Formula & Space group & Case & Theory & Remark & Result \\
\hline
a-SiO2 with F coverage of 4.1 nm⁻² & - & N atom (bonded to 2 C and Hf; one of 3 alike) of intact adsorbed Hf(NEt2)4, adsorbate coverage of 0.69 per nm² & r²SCAN+rVV10 & one small patch, and a learned potential made the glass; the surface is metastable, as it has a lower form & d_N-C 1.46 angstrom; d_N-Hf 2.02 angstrom; z − z(top heavy atom of the adsorbate-free surface) 1.4 angstrom \\
4H-SiC & P63mc, no. 186 & N interstitial defect neighboring an As-for-Si substitution (N_i–As_Si), 4H polytype, 0 charge state, C1 symmetry & HSE06 at r²SCAN's lattice & - & length of the defect's N-C bond 1.409 angstrom \\